Computed values

1. β-InSe, two-dimensional (2D) nanosheet, 2 layers: DFT (LDA) ionisation energy 5.89 eV
2. As$_{2}$Ga$_{3}$InSb$_{2}$ [No. 156], neutral Sb on the As site (next to 3 Ga and 1 In), under +1.6% of biaxial strain in the (0001) plane, 32-atom cell, from the pure elements: DFT-PBE defect formation energy 0.12 eV
3. BaHf$_{2}$O$_{6}$Pb [No. 107]: DFT-PBEsol electron effective mass m* 0.42 m_e
4. AsMn$_{2}$Na$_{2}$Sb [No. 99], Pb on the Na site (9-fold site), 1 in 8: DFT-PBEsol lattice constant a 4.166 Å, c-axis lattice parameter 7.346 Å, mean dopant–neighbour distance over the 9 closest atoms 3.131 Å, lattice volume change on a per-atom basis 1.619 %
5. GeSi$_{3}$ [No. 115]: PET-OMat-S (machine-learned potential) θ$_{D}$ from elastic constants 514.3 K
6. IrSi2 [Fm-3m]: DFT-PBEsol volume 15.2 Å³/atom
7. GeO$_{6}$Si$_{2}$ [No. 5], Bi on the Ge site, 1 in 4: DFT-PBEsol computed largest energy gap near the Fermi level 3.139 eV, computed E$_{LUMO}$ − E$_{HOMO}$ 0.426 eV
8. FeB-type SiZr (100) surface, 7.0 Å film: DFT-PBEsol WF 2.38 eV
9. AuBe (001) surface [No. 198], 11.6 Å film: PBEsol+D3(BJ) WF 4.27 eV
10. DyLiS$_{2}$ [No. 166]: MACE-MPA-0 (machine-learned potential) volume 20.5 Å³/atom
11. O3-CoNaO$_{2}$ (11$\bar{2}$0) surface, 8.8 Å film: MACE-MPA-0 (machine-learned potential) γ$_{surf}$ 0.97 J m⁻²
12. Ag$_{2}$NbO$_{6}$Ta (11$\bar{2}$0) surface [No. 148], 8.2 Å film: DFT (LDA) EA 4.64 eV
13. MgO$_{2}$Zn (11$\bar{2}$0) surface [No. 156], 4.9 Å film: DFT-PBEsol EA 3.46 eV
14. CoFe$_{4}$NiPt$_{2}$ [No. 38], Ga on the Pt site (site 1 of 2), 12.5% Ga: DFT-PBEsol density of states N(E) averaged over approximately E$_{F}$ ± 0.4 eV 1.058 states/eV per atom, spin polarisation near the Fermi level -29.59 %, total magnetic moment per cell 51.41 μ_B, maximum site-projected spin moment 2.626 μ_B
15. In2AlSbAs2 [P3m1]: DFT-PBE lattice constant a 4.362 Å, c-axis lattice parameter 10.73 Å, ρ 4.963 g cm⁻³, average nearest-neighbor distance ⟨d$_{NN}$⟩ 2.613 Å, minimum nearest-neighbour distance 2.478 Å
16. AsMo$_{4}$S$_{2}$Te$_{5}$ [No. 8], middle pair: DFT (LDA) (remark: doubtful: it includes the strain energy of another functional's geometry) pair interaction energy (negative = attractive) 0.359 eV
17. SnSiGeO6 [P1]: r2SCAN+D3(BJ)-ATM computed largest energy gap near the Fermi level 3.721 eV, computed E$_{LUMO}$ − E$_{HOMO}$ 3.721 eV
18. Ca2PtZn [Amm2], (010) surface, 4.2 Å film: DFT-PBE density of states N(E) averaged over approximately E$_{F}$ ± 0.2 eV 0.375 states/eV per atom
19. marcasite FeTe2 [Pnnm], neutral Fe vacancy, 24-atom cell, Te-rich: SevenNet-l3i5 (machine-learned potential) defect formation energy 0.25 eV
20. ZrTi2N3 [P-3m1]: LDA (VWN) density of states N(E) averaged over approximately E$_{F}$ ± 0.4 eV 0.389 states/eV per atom
21. TaNbC2 [P-6m2], (11-20) surface, 4.5 Å film: SevenNet-l3i5 (machine-learned potential) γ$_{surf}$ 2.70 J m⁻²
22. BaSr2Ti3O9 [P-3m1], Cl substituting for O (site 2 of 2), 1 in 18: DFT-PBE (remark: doubtful) total magnetic moment per cell 0.111 μ_B, maximum site-projected spin moment 0.026 μ_B
23. AlB$_{2}$GaN$_{6}$Sc$_{2}$ [No. 8]: PET-OMAD-S (machine-learned potential) formation energy -1.08 eV per atom
24. Ca$_{4}$Se$_{3}$Te [No. 221]: DFT (LDA) G$_{H}$ 35.66 GPa, Hill Young's modulus E$_{H}$ 87.31 GPa, mixing enthalpy with respect to Fm$\bar{3}$m CaTe and Fm$\bar{3}$m CaSe 38.02 meV atom⁻¹, Poisson's ratio (Hill) 0.224, longitudinal wave speed c$_{L}$ in a polycrystal 4.902 km s⁻¹, polycrystalline transverse sound velocity 2.923 km s⁻¹